Computed values

WC gives Al$_{2}$Ga$_{2}$P$_{3}$As (P3m1) a calculated smallest direct gap of 1.321 eV.